DFT results

Within r2SCAN, O in an interstitial position in nickel silicide (NiSi64) (space group R-3m) is found to have a partial atomic volume of a single added O atom of 10.6 Å3 and a change in total magnetization of the cell upon insertion of one O atom of 0.00 Bohr magnetons.
Within r2SCAN, an O self-interstitial in lanthanum scandium oxide (La2Sc2O5) (space group Imma) is found to have a partial atomic volume of a single added O atom of 5.5 Å3 and a change in total magnetization of the cell upon insertion of one O atom of 0.00 Bohr magnetons.
Within r2SCAN, interstitial O in UZrC2 (space group R-3m) is found to have a partial atomic volume of a single added O atom of 7.7 Å3 and a change in total magnetization of the cell upon insertion of one O atom of 0.50 Bohr magnetons.
Within r2SCAN, O in an interstitial position in Fe-Pd compound Fe3Pd (space group Fm-3m) is found to have a partial atomic volume of a single added O atom of 10.6 Å3 and a change in total magnetization of the cell upon insertion of one O atom of -0.13 Bohr magnetons.